Computed values

Crystal  System  Method  Remark  E_form from 0.25 perovskite-type SrTiO₃ and 0.75 perovskite-type CaTiO₃ [meV per formula unit]
(110)-oriented SrTiO₃/CaTiO₃ perovskite superlattice  alternating 1 and 3 cation planes, zero stress  DFT-LDA  not checked against measurements  54.8